compound, symmetry, case, theory, result
rock-salt CaTe, Fm-3m, -, HSE06, calculated minimum vertical gap between the valence and conduction bands 3.53 eV
Ni3Rh3GeAs3, P-6m2, -, r2SCAN, formation energy -0.40 eV atom⁻¹
Cd9Te7Se2, Cmc21, interstitial Ag, r²SCAN+rVV10, volume change on inserting one Ag atom 16.2 Å^3; Ag-induced change in net cell magnetic moment (one atom added) 0.00 μ_B
BiMnSbS4, Cmc21, -, r²SCAN+rVV10, energy cost of exfoliation per unit area (ΔE_exf) 29.5 meV/Å²; exfoliation energy per unit area without the van der Waals term 13.2 meV/Å²
Y2HfTe4S, Pnma, -, r²SCAN+rVV10, formation energy -1.47 eV atom⁻¹
Zn7Al22O40, P1, -, r2SCAN, bulk modulus 201 GPa
Sc3Nb2C4, R-3m, -, r2SCAN, modulus of rigidity 102 GPa; Young's modulus (Y) 253 GPa
Mg2Sc2Te5, P63/mmc, -, r²SCAN+rVV10, cohesive energy (E_coh) 3.94 eV atom⁻¹